Calculated properties

With r2SCAN+rVV10, we obtain for glassy Te-Sb-Si (19 at.% Sb and 18 at.% Si, balance Te) (remark: a learned potential made the glass) a harmonic heat capacity (100 K) of 0.171 J/(g K), a harmonic heat capacity (150 K) of 0.194 J/(g K), a harmonic heat capacity (200 K) of 0.207 J/(g K), a harmonic heat capacity (250 K) of 0.214 J/(g K), a harmonic heat capacity (300 K) of 0.218 J/(g K) and a harmonic heat capacity (400 K) of 0.223 J/(g K).
Calculations on glassy SiBON (28.4 at.% Si, 6.7 at.% B, 61 at.% O and 3.9 at.% N) with r2SCAN+rVV10 (remark: a learned potential made the glass) yield a harmonic heat capacity (500 K) of 1.00 J/(g K) and a harmonic heat capacity (600 K) of 1.08 J/(g K).
Calculations on amorphous Al43Na29Si28 oxide with r2SCAN+rVV10 (remark: a learned potential made the glass) yield a harmonic heat capacity (500 K) of 1.02 J/(g K) and a harmonic heat capacity (600 K) of 1.07 J/(g K).
Calculations on amorphous Sn66W18Ge16 oxide with r2SCAN+rVV10 (remark: a learned potential made the glass) yield a harmonic heat capacity (100 K) of 0.160 J/(g K), a harmonic heat capacity (150 K) of 0.235 J/(g K), a harmonic heat capacity (200 K) of 0.292 J/(g K), a harmonic heat capacity (250 K) of 0.336 J/(g K), a harmonic heat capacity (300 K) of 0.369 J/(g K) and a harmonic heat capacity (400 K) of 0.414 J/(g K).